tetragonal TiNi2Al3 (P4/mmm) / MS2 / formation energy -0.6 eV per atom